First-principles data

formula & symmetry & system & functional & remark & result \\
\hline
BaMgLa2O5 & Immm & neutral La vacancy, 45-atom cell & DFT (r2SCAN) & - & net spin magnetization integrated over the cell 3 μ_B; maximum local spin moment 0.564 μ_B \\
Cr3GaSe8Ti & R3m & neutral gallium self-interstitial, 26-atom cell & B3LYP & - & net spin magnetization integrated over the cell 18.98 μ_B; maximum local spin moment 3.112 μ_B \\
cinnabar (mercury sulfide) & P3221 & bismuth dopant on a sulfur site, 1 in 12 & r²SCAN+D3(BJ) & - & net spin magnetization integrated over the cell 0.999 μ_B; maximum local spin moment 0.322 μ_B \\
AlGa5NP5 & Pm & neutral phosphorus vacancy (site 5 of 5), 24-atom cell & hybrid DFT (HSE06) & doubtful & net spin magnetization integrated over the cell 0.250 μ_B; maximum local spin moment 0.046 μ_B \\
EuFCl & P4/nmm & Br substituting for Cl, 1 in 8 & DFT (r2SCAN) & - & net spin magnetization integrated over the cell 56 μ_B; maximum local spin moment 6.595 μ_B \\
N12P6SeZn4 & I-43m & neutral nitrogen vacancy, 46-atom cell & DFT (r2SCAN) & - & net spin magnetization integrated over the cell 1 μ_B; maximum local spin moment 0.123 μ_B \\
chalcopyrite zinc silicon phosphide & - & rhodium dopant on a silicon site, 1 in 8 & AM05 & doubtful: the moment doesn't fit the electron count, so bands are partly filled on this k-mesh & net spin magnetization integrated over the cell 0.767 μ_B; maximum local spin moment 0.272 μ_B \\
YNbO4 & P2/c & neutral Nb-on-Y antisite, 24-atom cell & DFT (PBEsol) & - & net spin magnetization integrated over the cell 2 μ_B; maximum local spin moment 0.636 μ_B \\
CaAl2O4 & P21/m & H substituting for O (site 3 of 4), 12.5% H & DFT (r2SCAN) & - & net spin magnetization integrated over the cell 1 μ_B; maximum local spin moment 0.143 μ_B \\
chalcopyrite copper gallium diselenide & - & titanium dopant on a gallium site, 1 in 8 & DFT (r2SCAN) & - & net spin magnetization integrated over the cell 1 μ_B; maximum local spin moment 0.867 μ_B \\
Co2IrW & Ama2 & manganese dopant on a cobalt site (next to 6 Co, 2 Ir and 4 W), 1 in 16 & HSE12s & doubtful & net spin magnetization integrated over the cell 26.43 μ_B \\
Ba3Mn2O9W & P-3m1 & neutral lithium interstitial defect, 30-atom cell & DFT (PBEsol) & doubtful: the moment doesn't fit the electron count, so bands are partly filled on this k-mesh & net spin magnetization integrated over the cell 15.27 μ_B; maximum local spin moment 3.402 μ_B \\
CsCuS & Cmcm & neutral copper vacancy, 36-atom cell & hybrid DFT (HSE06) & - & net spin magnetization integrated over the cell 1 μ_B; maximum local spin moment 0.111 μ_B \\
KTlCl2 & R-3m & neutral Cl interstitial, 28-atom cell & MS-PBEl & - & net spin magnetization integrated over the cell 1 μ_B; maximum local spin moment 0.144 μ_B \\
Al2Mg2Se5 & P-3m1 & zinc dopant on an aluminum site, 1 in 8 & r²SCAN+D3(BJ) & doubtful: the moment doesn't fit the electron count, so bands are partly filled on this k-mesh & net spin magnetization integrated over the cell 0.559 μ_B; maximum local spin moment 0.102 μ_B \\
Ba2O2SeTeZn2 & P3m1 & iodine dopant on a selenium site, 1 in 4 & DFT (PBEsol) & doubtful: the moment doesn't fit the electron count, so bands are partly filled on this k-mesh & net spin magnetization integrated over the cell 0.556 μ_B; maximum local spin moment 0.033 μ_B \\